DFT results

Compound  Symmetry  System  Theory  Remark  Result
cerussite (PbCO3)  -  (010) facet, 7.9-Å-thick slab  SCAN  -  electron affinity 3.25 eV
NiAs-type BaO  -  neutral O vacancy (V_O), 36-atom supercell, Ba-rich conditions  r2SCAN+D3(BJ)-ATM  -  formation energy 0.64 eV
Au  Fm-3m  (111) surface, 4.7 Å film  PW91  doubtful  density of states within about 0.2 eV of the Fermi level 0.305 states/eV per atom
SnGeS2  Pmc21  sheet, 2-layer slab  rVV10  doubtful  electron affinity 3.32 eV